Calculated properties

[rev-vdW-DF2] clean Pt(111), ordered monolayer of the carboxylic acid C7H5F9O2 (R-COOH → RCOO* + ½ H2, R = 1H,1H,2H,2H-perfluorohexyl), 2.5 molecules per nm², 1 per cell: number of gauche defects in the tails = 0 per cell, average number of bonds anchoring the adsorbate to the surface = 2 per molecule, average O–Pt bond length (molecule–surface) = 2.10 angstrom